First-principles data

Crystal & System & Theory & Remark & Result \\
\hline
amorphous SiO2 surface at a coverage of 4.1 OH per nm² & Mo atom (in Cl3Mo; bonded to 3 Cl, and to 2 O of the surface) of the adsorbed product of the step O-H* + O-MoCl4* → (O)2MoCl3* + HCl (earlier: MoCl5 binds at O-H and loses Cl as HCl), coverage 0.69 per nm² & r2SCAN on r2SCAN+rVV10 geometries & one small patch, and a learned potential made the glass; the surface is metastable, as it has a lower form; the product may have lower forms & net Bader charge of the molybdenum atom in the ground state 2.32 e; site-resolved Mo spin moment in the electronic ground state 0.82 μB \\
reaction HfCpCl3* + H* → HfCl3* + CpH* on Si-terminated HfSi(210) (axes b < c < a) & - & optB88-vdW//rev-vdW-DF2 & this method puts whole depositions too far uphill & reaction energy with each species adsorbed separately 0.65 eV \\
bare monoclinic HfO2(-111) & Cl atom (bonded to 2 Hf of the surface) of reacted SOCl2 (split into ClOS (on Hf and O) and Cl (on Hf)), coverage 0.76 per nm² & r2SCAN ΔSCF on r2SCAN+rVV10 geometries & not checked against measurements; other products may be lower & EB(Cl 2p3/2) − EB(Cl 2p3/2, Cl bonded to S in SOCl2 gas) -2.84 eV; Cl 2p3/2 CLS in the initial-state approximation, relative to Cl bonded to S in isolated SOCl2 molecules -1.43 eV; final-state term of ΔBE(Cl 2p3/2) vs. gas-phase SOCl2 (reference Cl bonded to S) -1.41 eV \\
aqueous conversion of [Zr(C6H5O)(OH)(H2O)6]²⁺ (dodecahedral, singlet, ligand bound by 1 phenolic O) to [Zr(C6H5O)(OH)(H2O)4]²⁺ (octahedral, singlet, ligand bound by 1 phenolic O) & balanced by liquid water; ligand, in any protonation state: phenolate & LC-ωPBE-D3(BJ)/SMD//B3LYP-D4 with no outer waters & not checked against measurements & ΔG° at 25 °C -10.4 kJ mol⁻¹ \\
elementary step IrCl3* + B* ⟶ IrCl2* + BCl* on B-precovered Ir(111) at 21.3 B per nm² & 1.03 nm² cell & rev-vdW-DF2 & this method missed its lab check on clean surfaces' barriers; the saddle has no imaginary mode on a rigid slab; the surface itself rearranges; the layer rearranges into a higher form than its reference, and a lower one may exist; the search may have missed a lower arrangement of the layer; the barrier may be too low, as DFT didn't follow the whole path; the clean surface's value is doubtful & coverage-induced shift of the transition-state energy from its clean-surface value, both relative to the gas phase -0.90 eV \\
amorphous carbon-doped silicon oxide (SiCOH) with a methyl/Si molar ratio of unity (represented by Si22C22O33H66) & one Kr atom, at one cell's bottleneck, centred 1.68 Å from the nearest atom of the undisturbed glass, closest contact Kr to H 2.71 Å & rev-vdW-DF2 on r2SCAN+rVV10 geometries & not checked against measurements; the glass is a bond-switching model; the gas only turns or shifts at the saddle; the top is approximate, as no saddle converged & gas permeation barrier, taken as the maximum insertion energy along the easiest path through the glass with respect to the free gas 0.46 eV; migration barrier from the lowest-energy site to the highest saddle point on the most favorable path through the glass 0.63 eV \\
AlN & Sb(N) center, charge +2, spin 1, about Cs symmetry, nucleus: Sb with 4 Al at 2.44 to 2.56 Å, part of the defect and with the most spin & DD-PBE0 on HSE06 geometries & the isotropic part lacks core polarization & A_iso(¹²¹Sb) 54.6 MHz; axial hyperfine parameter b of ¹²¹Sb (A∥ = A_iso + 2b) -232 MHz \\
the reaction RuF5* → RuF4* + F* on Ru/Si-terminated CsCl-type RuSi(110) precovered with 10.3 F per nm² & 0.97 nm² cell & RPBE//rev-vdW-DF2 & the layer has a lower arrangement that the search missed; the surface itself rearranges; counts from the reactant's rearranged layer; the top may be too high, as its layer is in a higher form than the reactant's; the search may have missed a lower arrangement of the layer; may include a further rebuilding of the surface; the layer is metastable; any barrier to entering the layer is left out; no saddle was found on the path & apparent barrier along the proposed path, referenced to the gas-phase reactant -1.66 eV \\
Si & Pt(Si)–Se(Si) center, charge 0, spin 1, about C3v symmetry, nucleus: Si with 4 Si at 2.35 to 2.36 Å, 6.0 Å from the atom with the most spin, mean of 3 alike & r2SCAN on HSE06 geometries & the ground state is unsure; sensitive to the k-mesh & Voronoi spin population of the atom 0.014 electrons \\
amorphous 1:3:2 indium-gallium-zinc oxide & O atom (bonded to 1 Ga and 2 Zn; to 1 Ga and 3 Zn without the defect; 2.96 Å from the defect) at an O vacancy holding two H (charge 0; as two H on metals; the missing O was bonded to 2 Ga and 2 Zn; nearest metals Zn at 1.9 Å, Ga at 2.0 Å, Ga at 2.1 Å, Zn at 2.4 Å and Zn at 3.4 Å) & r2SCAN & such values missed their lab check; a learned potential made the glass & C_Q(¹⁷O) 3.85 MHz; electric field gradient asymmetry parameter 0.53 \\
interface-adjacent H interstitial in the Al2SiO5/GaN(0001) heterostructure & 1.8 Å into the amorphous Al2SiO5 from interface 1, the Ga face, (0001), of GaN against Al2SiO5, bonded to 1 O at charge +1, bonded to 1 Si at charge -1, Fermi level at the VBM of GaN, against H2 molecules & HISS & one site in one model; its depth differs with its charge; not checked against measurements & ΔEf, charge state +1 -3.05 eV \\
the aqueous oxidation of the Ge-Si bond of Ge(SiH3)3-SiH3 (a cluster model of SiGe) by ClO⁻ & 3 further explicit waters, etchant at 1 mol/L, multistep oxidation & ωB97M-V/SMD//B3LYP-D4 & this method missed its lab check & ΔG(separated reactants → reactant complex) at 25 °C 37.9 kJ mol⁻¹; Gibbs free energy change at 25 °C from the separated reactants to transition state 1 (Si-O bond-forming step) 45.4 kJ mol⁻¹; G(intermediate) − G(separated reactants) with the bond still intact at 25 °C 41.2 kJ mol⁻¹; Gibbs energy of the second transition state relative to the separated reactants (Ge-O forms, Ge-Si breaks and O-Cl breaks, 25 °C) 51.6 kJ/mol; Gibbs free energy change from the separated reactants to the product complex at 25 °C -359.5 kJ mol⁻¹ \\